| Compound | Symmetry | System | Theory | Remark | Result |
|---|---|---|---|---|---|
| Pd3AuSn2Sb6 | R-3 | - | r2SCAN+rVV10+SOC | - | density of states within about 0.4 eV of the Fermi level 0.417 states/eV per atom |
| FeCu₄S₄ | I4̄2m | Mn at the Fe position, 1 in 4 | DFT-r2SCAN | - | density of states within about 0.4 eV of the Fermi level 0.369 states/eV per atom; spin polarisation near the Fermi level 64.31 %; net spin moment of the cell 15 μB; largest spin moment on one atom 3.600 μB |
| Nb₅AlSn₂ | C2/c | Zr at the Nb position (15-fold site), 1 in 20 | DFT-r2SCAN | doubtful: the cells may differ in a second way, such as a distortion that only some of them made, so their differences needn't come from the stated change | density of states within about 0.4 eV of the Fermi level 0.587 states/eV per atom |
| Y₂AuCuSi₂ | P6̄m2 | neutral Au vacancy defect, 24-atom cell | DFT-HSE06 | - | density of states within about 0.4 eV of the Fermi level 0.269 states/eV per atom |
| Re₄Al₁₁ | P1̄ | Ge at the Al position (site 2 of 6), 9.09% Ge | r2SCAN+SOC | - | density of states within about 0.4 eV of the Fermi level 0.100 states/eV per atom |
| Nb₆Mo₅Pt | C2/m | neutral antisite Mo on the Nb sublattice (next to 7 Mo, 6 Nb and 1 Pt), 24-atom cell | DFT-PBEsol | - | density of states within about 0.4 eV of the Fermi level 0.615 states/eV per atom |
| HfNb₂C₂ | C2/m | Mo at the Nb position, 1 in 14 | DFT-PBEsol | - | density of states within about 0.4 eV of the Fermi level 0.319 states/eV per atom |
| 2H-TaSe₂ | - | Pb at the Ta position, 5.56% Pb | r2SCAN+rVV10 | doubtful: the cells may differ in a second way, such as a distortion that only some of them made, so their differences needn't come from the stated change | density of states within about 0.4 eV of the Fermi level 0.546 states/eV per atom |